First-principles data

When SiTe [Pnma] is calculated with r²SCAN+D4, the energy of formation is 0.26 eV/atom. When CrGe2 [P6222] (no spin) is calculated with r²SCAN, the shear modulus is 112 GPa and the Young's modulus is 272 GPa. When the (100) surface plane of LiSiF5 [#2] is calculated with r²SCAN+rVV10, the surface energy is 0.43 J/m2. When the silver self-interstitial (Ag_i) in Ag2HgSiSe3S [#8] is calculated with r²SCAN+rVV10, against HSE06's band edges, the defect's donor level, below the conduction-band bottom is 0.17 eV, the defect's acceptor level, above the valence-band top is 1.05 eV and the defect's deepest level, from the nearer band edge is 0.17 eV. When Sr19Ga9N9 (strontium gallium nitride) [#12] is calculated with r²SCAN+rVV10, the bulk modulus is 36 GPa. We ran r²SCAN+rVV10 on Tl3NbTe4 (thallium niobium telluride) [#217] and found that its energy of formation is -0.38 eV/atom. We ran r²SCAN on Ti5Ga3 [I4/mcm] (remark: the magnetic order is undecided) and found that its largest atomic moment is 0.74 μB, its magnetisation is 0.00 T, its size of the spin polarisation at Fermi level is 0.00 % and its lead of parallel spins over the best other order is -1 meV per magnetic atom. When a titanium-for-palladium substitution (Ti_Pd) in vysotskite (palladium sulfide) [#84] is calculated with the study of a defect (r²SCAN, against HSE06's band edges), the defect's formation energy in mid-gap, under the growth that favours it is -0.49 eV. We ran r²SCAN on the (311) surface plane of V2Ni21B6 (vanadium nickel boride) [#225] (without spin polarization) and found that its surface energy is 2.71 J/m2. We ran r²SCANh on ordered ZnGa0.125Al1.875O4 [#166] and found that its net moment is 0.00 μB/atom. When AgCd2AlTe4 (silver cadmium aluminum telluride) [#121] is calculated with G₀W₀@r²SCAN (with r²SCAN's spin-orbit coupling added), the calculated least direct gap by G0W0 with spin-orbit coupling is 1.81 eV and the calculated excess of the least direct gap over the band gap by G0W0 with spin-orbit coupling is 0.00 eV. We ran HSE on Ba5Ga6O14 (barium gallium oxide) [#36] and found that its calculated least direct gap is 4.66 eV, its calculated band gap with spin-orbit coupling is 4.54 eV, its density is 5.42 g/cm³ and its energy above competing phases is 44 meV/atom. We ran r²SCAN on a neutral O vacancy in LaAuO [P4/nmm] (O-rich) and found that its defect formation energy is 5.03 eV. When Mg3Fe4V6O24 (magnesium iron vanadium oxide) [#2] is calculated with r²SCAN+U, the free energy of adsorbed OH is 2.52 eV, the overpotential of oxygen evolution is 1.29 V and the free energy of the step from OH to O is 2.26 eV. When Nb3SI4Cl3 [P3m1] is calculated with r²SCAN+rVV10, the volume is 27.7 Å³/atom. When the (1-11) surface of Cu2ZnSiSeS3 [P1] is calculated with r²SCAN+rVV10 (remark: from the mean of two faces 0.8 eV apart; a learned potential puts a cut that couldn't be used 0.15 J/m² lower), the semilocal ionisation energy is 6.16 eV and the semilocal electron affinity is 4.34 eV. When Fe10OF19 [Amm2] is calculated with r²SCAN+U+rVV10, the volume is 11.9 Å³/atom. When ruthenium dissolved at low concentration in Hf2NbC2 (hafnium niobium carbide) [#15] is calculated with r²SCAN, the heat of solution of Ru is 1.44 eV, the heat of solution of Ru at saturation is 2.73 eV and the change of volume by one atom of Ru is -4.3 Å³. When Cu2PSe3 [#44] is calculated with r²SCAN, the density is 5.32 g/cm³, the energy above competing phases is 46 meV/atom, the cohesive energy is 3.28 eV/atom and the states at Fermi level is 0.26 per eV per atom. When CaCd2As2 [P-3m1] is calculated with r²SCAN, the density is 5.69 g/cm³, the energy above competing phases is -86 meV/atom and the cohesive energy is 2.74 eV/atom. Measurements on it find a density of 5.74 g/cm³ (CaAl2Si2 type, X-ray density, X-ray diffraction). When the (100) surface plane of Nb3Te (niobium telluride) [#223] is calculated with r²SCAN, the work function is 3.75 eV. When the (102) surface plane of ordered ZnTe0.5S0.5 [#122] is calculated with r²SCAN, the ionization energy is 5.77 eV. We ran RPBE against the same mixture relaxed again on La5Sb3 (lanthanum antimonide) [#193] (compare: mixture) and found that its energy in RPBE above the mixture of its competing phases is -3 meV per atom. When Na24Er7GaBr48 (sodium erbium gallium bromide) [#2] is calculated with HSE (remark: 4f levels left out), the calculated band gap is 3.97 eV. We ran r²SCAN on Sc3RhO6 (scandium rhodium oxide) [#206] and found that its energy of formation is -3.09 eV/atom. We ran r²SCAN on NiSi3P4 [I-42m] and found that its shear modulus is 71 GPa and its Young's modulus is 176 GPa. We ran DD-r²SCANH on Nd3WO6(BO3) [#173] (remark: 4f levels left out) and found that its excess of the least direct gap over the band gap by DD-r2SCANH is 0.03 eV. We ran HSE on YInSe2 (yttrium indium selenide) [#166] and found that its calculated least direct gap is 2.06 eV. We ran r²SCAN+rVV10 on Ag3ZnF6 [P21/c] and found that its volume is 13.3 Å³/atom. When intermetallic TaPt4 [#87] is calculated with r²SCAN+rVV10, the bulk modulus is 288 GPa. We ran r²SCAN+rVV10 on ordered SnTe0.875Se0.125 [#160] and found that its shear modulus is 25 GPa and its Young's modulus is 60 GPa. We ran G₀W₀@r²SCAN on ordered Hg0.5Cd0.5Se0.5S0.5 [#160] and found that its calculated band gap by G0W0 is 0.61 eV.